Computed values

HSE06+D3(BJ) gives Ca6SO2F6 (P-31m) a theoretical direct gap Eg,dir of 6.043 eV, a directional harmonic mean hole mass ⟨1/mh*⟩⁻¹ of 2.516 mₑ, a Hill-averaged shear modulus GH of 46.32 GPa, an E_Hill of 118.3 GPa, an elastic stiffness coefficient c11 of 145.9 GPa and an elastic stiffness coefficient c12 of 64.15 GPa. HSE06 hybrid DFT predicts that Si4CSn2Ge (P1) (ordered, space group Cm, 33% unlike pairs) (remark: doubtful: it includes the strain energy of another functional's geometry) has an energy per atom referenced to the Cm-ordered phase with 100% unlike pairs of 9.775 meV/atom.